{"compound": "Ta5Fe", "space_group": "No. 123", "method": "r²SCAN", "net spin moment [μ_B/atom]": 0.1}
{"compound": "Y3Sc2AlPN5", "space_group": "P1", "system": "close pair", "method": "r²SCAN+D3(BJ)-ATM", "remark": "doubtful", "pair association energy (negative favors association) [eV]": -0.753}
{"compound": "ZrPd2In", "system": "(110)-oriented film, about 7 Å thick, with gallium in place of the outermost indium", "method": "r²SCAN", "calculated band gap [eV]": 0.0}
{"compound": "Bi4YIn3O12", "space_group": "No. 1", "method": "PBEsol", "remark": "doubtful", "hole effective mass (harmonic mean over directions) [m_0]": 2.513}
{"compound": "Mn7As4", "space_group": "P-6m2", "method": "PBEsol", "calculated band gap [eV]": 0.0}
{"compound": "Sr2Sc2O5", "space_group": "No. 12", "system": "neutral V_{O} defect (3-fold site), supercell size: 36 atoms, reference: pure elements", "method": "PBEsol", "ΔE_f [eV]": 6.5}
{"compound": "Mg3Y2Au4", "system": "(10-10)-oriented film, about 8 Å thick, orientation given in the ordered crystal's axes, with silver in place of the outermost gold", "method": "rMGGAC", "WF [eV]": 3.3}
{"compound": "Zr4GeC2S(11-20) surface", "space_group": "No. 187", "system": "d_slab = 5.0 Å", "method": "WC", "DOS within ~0.2 eV of E_F [states/eV per atom]": 0.545}
{"compound": "Hf3Zr2S6Te4", "space_group": "No. 8", "method": "r²SCAN+D3(BJ)", "V/N [Å3/atom]": 26}
{"compound": "Hf5CuZn4", "space_group": "No. 123", "system": "neutral V_{Zn} defect (site 2 of 2), 40-atom supercell", "method": "BEEF-vdW", "DOS within ~0.4 eV of E_F [states/eV per atom]": 0.730}
{"compound": "AuCuSi", "space_group": "No. 216", "system": "Pt_{Cu} defect, substituted fraction x = 1/8", "method": "HSE12s", "DOS within ~0.4 eV of E_F [states/eV per atom]": 0.318}
{"compound": "Bi2InS4Cl", "space_group": "No. 12", "method": "LDA", "calculated maximum bandgap in the neighbourhood of the Fermi energy [eV]": 1.477, "calculated energy of the lowest unoccupied state relative to the highest occupied state [eV]": 1.477}